Computed values

At the HSE06 level, Pb7Ge9 in P3m1 shows a formation energy of 0.3 eV per atom.